DFT results

LAK + Boltzmann transport with a constant relaxation time predicts that hexagonal SnTa<sub>3</sub>S<sub>6</sub> in P6<sub>3</sub>/mcm (structure optimized with r2SCAN) (remark: the same calculation in r2SCAN missed its lab check on Hall coefficients for a constant mean free path; so anisotropic that a polycrystal's value can lie far from the mean) has an ordinary weak-field Hall coefficient at 295 K (negative if electron-like) (field along a) of 6.21 ×10⁻¹⁰ m³/C, an ordinary weak-field Hall coefficient at 295 K (negative if electron-like) (field along c) of 14.4 ×10⁻¹⁰ m³/C and an ordinary weak-field Hall coefficient at 295 K (negative if electron-like) (averaged over directions) of 8.95 ×10⁻¹⁰ m³/C.

PBEsol + Boltzmann transport with a constant relaxation time predicts that trigonal copper(I) phosphide in P-3m1 (structure optimized with r2SCAN) (remark: the same calculation in r2SCAN missed its lab check on Hall coefficients for a constant mean free path; the lattice has imaginary phonons at 295 K in one or more functionals; a component's sign depends on the scattering that is assumed) has an ordinary weak-field Hall coefficient at 295 K (negative if electron-like) (field along a) of -0.369 ×10⁻¹⁰ m³/C, an ordinary weak-field Hall coefficient at 295 K (negative if electron-like) (field along c) of 1.61 ×10⁻¹⁰ m³/C and an ordinary weak-field Hall coefficient at 295 K (negative if electron-like) (averaged over directions) of 0.292 ×10⁻¹⁰ m³/C.

PBEsol + Boltzmann transport with a constant mean free path gives hexagonal YRh<sub>5</sub> in P6/mmm (structure optimized with r2SCAN) (remark: the same calculation in r2SCAN missed its lab check) an ordinary weak-field Hall coefficient at 295 K (negative if electron-like) (field along a) of 0.874 ×10⁻¹⁰ m³/C, an ordinary weak-field Hall coefficient at 295 K (negative if electron-like) (field along c) of 0.425 ×10⁻¹⁰ m³/C and an ordinary weak-field Hall coefficient at 295 K (negative if electron-like) (averaged over directions) of 0.724 ×10⁻¹⁰ m³/C.

PBEsol + Boltzmann transport with a constant mean free path gives AuCu3-type YIn<sub>3</sub> in Pm-3m (structure optimized with r2SCAN) (remark: the same calculation in r2SCAN missed its lab check) an ordinary weak-field Hall coefficient at 295 K (negative if electron-like) of -0.209 ×10⁻¹⁰ m³/C.

r²SCAN + Boltzmann transport with a constant relaxation time gives monoclinic BaSb<sub>3</sub> in C2/m (crystal structure from r²SCAN, lattice constants ordered c < b < a) (remark: this method missed its lab check on Hall coefficients for a constant mean free path; without dispersion, so weakly bound layers or chains may lie too far apart; the mean Hall coefficient's sign depends on the scattering that is assumed; so anisotropic that a polycrystal's value can lie far from the mean) an ordinary weak-field Hall coefficient at 295 K (negative if electron-like) (averaged over directions) of 7.83 ×10⁻¹⁰ m³/C.

r²SCAN + Boltzmann transport with a constant relaxation time gives ZrRu3C in Pm-3m (r2SCAN structure) (remark: this method missed its lab check on Hall coefficients for a constant mean free path; the mean Hall coefficient's sign depends on the scattering that is assumed) an ordinary weak-field Hall coefficient at 295 K (negative if electron-like) of 2.04 ×10⁻¹⁰ m³/C.

r²SCAN + spin-orbit coupling + Boltzmann transport with a constant mean free path gives hexagonal CaAgBi in P6<sub>3</sub>/mmc (structure optimized with r2SCAN) (remark: the same calculation in r2SCAN missed its lab check; without dispersion, so weakly bound layers or chains may lie too far apart; its Fermi surface is small, so slight doping could change this greatly; the mean Hall coefficient's sign depends on the scattering that is assumed; so anisotropic that a polycrystal's value can lie far from the mean) an ordinary weak-field Hall coefficient at 295 K (negative if electron-like) (field along a) of -154 ×10⁻¹⁰ m³/C, an ordinary weak-field Hall coefficient at 295 K (negative if electron-like) (field along c) of -74.3 ×10⁻¹⁰ m³/C and an ordinary weak-field Hall coefficient at 295 K (negative if electron-like) (averaged over directions) of -127 ×10⁻¹⁰ m³/C.

r²SCAN + spin-orbit coupling + Boltzmann transport with a constant relaxation time predicts that L12 TiRh<sub>3</sub> (structure optimized with r2SCAN) (remark: the same calculation in r2SCAN missed its lab check on Hall coefficients for a constant mean free path) has an ordinary weak-field Hall coefficient at 295 K (negative if electron-like) of 2.07 ×10⁻¹⁰ m³/C.

PBEsol + Boltzmann transport with a constant mean free path predicts that hexagonal CaNi<sub>4</sub>B in P6/mmm (structure optimized with r2SCAN) (remark: the same calculation in r2SCAN missed its lab check) has an ordinary weak-field Hall coefficient at 295 K (negative if electron-like) (field along a) of -3.27 ×10⁻¹⁰ m³/C, an ordinary weak-field Hall coefficient at 295 K (negative if electron-like) (field along c) of 3.20 ×10⁻¹⁰ m³/C and an ordinary weak-field Hall coefficient at 295 K (negative if electron-like) (averaged over directions) of -1.11 ×10⁻¹⁰ m³/C.

r²SCAN + spin-orbit coupling + Boltzmann transport with a constant relaxation time predicts that MgNi2-type NbZn<sub>2</sub> (structure optimized with r2SCAN) (remark: the same calculation in r2SCAN missed its lab check on Hall coefficients for a constant mean free path; the mean Hall coefficient's sign depends on the scattering that is assumed) has an ordinary weak-field Hall coefficient at 295 K (negative if electron-like) (field along a) of -1.04 ×10⁻¹⁰ m³/C, an ordinary weak-field Hall coefficient at 295 K (negative if electron-like) (field along c) of -6.12 ×10⁻¹⁰ m³/C and an ordinary weak-field Hall coefficient at 295 K (negative if electron-like) (averaged over directions) of -2.73 ×10⁻¹⁰ m³/C.

r²SCAN + spin-orbit coupling + Boltzmann transport with a constant mean free path predicts that alpha-hafnium diantimonide (r2SCAN-optimized geometry with lattice parameters c < a < b) (remark: the same calculation in r2SCAN missed its lab check; the mean Hall coefficient's sign depends on the scattering that is assumed; so anisotropic that a polycrystal's value can lie far from the mean) has an ordinary weak-field Hall coefficient at 295 K (negative if electron-like) (field along a) of 43.3 ×10⁻¹⁰ m³/C, an ordinary weak-field Hall coefficient at 295 K (negative if electron-like) (field along b) of 20.0 ×10⁻¹⁰ m³/C, an ordinary weak-field Hall coefficient at 295 K (negative if electron-like) (field along c) of -27.9 ×10⁻¹⁰ m³/C and an ordinary weak-field Hall coefficient at 295 K (negative if electron-like) (averaged over directions) of 11.8 ×10⁻¹⁰ m³/C.

LAK + Boltzmann transport with a constant mean free path predicts that B11 TiAu (structure optimized with r2SCAN) (remark: the same calculation in r2SCAN missed its lab check; so anisotropic that a polycrystal's value can lie far from the mean) has an ordinary weak-field Hall coefficient at 295 K (negative if electron-like) (field along a) of 0.965 ×10⁻¹⁰ m³/C, an ordinary weak-field Hall coefficient at 295 K (negative if electron-like) (field along c) of 1.23 ×10⁻¹⁰ m³/C and an ordinary weak-field Hall coefficient at 295 K (negative if electron-like) (averaged over directions) of 1.05 ×10⁻¹⁰ m³/C.